| compound | symmetry | case | method | remark | calculated band gap [eV] |
|---|---|---|---|---|---|
| orthorhombic VNiGe | Pnma, orthorhombic | (001)-oriented surface, 3.5 Å thick | HSE06 hybrid DFT | - | 0.00 |
| hexagonal Hf$_3$PtAl$_3$Ge$_2$ | P-62m, hexagonal | - | HSE06 hybrid DFT | - | 0.00 |
| Zr$_6$C$_2$N | - | (101)-oriented slab, ~10 Å thick ({301} of the parent tetragonal lattice), outermost C replaced by B | HSE06 hybrid DFT | - | 0.00 |
| rhombohedral calcium zirconium oxide (CaZrO$_3$) | R-3, rhombohedral | - | TASK | - | 6.17 |
| monoclinic SrTeSe | Cc, monoclinic | - | DFT-LDA | - | 0.35 |
| Sn4PtS10 | C2/m | sheet, 2 layers | HSE06+D3(BJ) | doubtful: differences from other cells or methods may come from unequal k-meshes, smearings or other settings | 2.42 |
| Ti4AlN2O | Amm2 | - | r2SCAN meta-GGA | - | 0.00 |
| Al4Se4TeS | Pmm2 | - | PBEsol+D3(BJ) | - | 2.31 |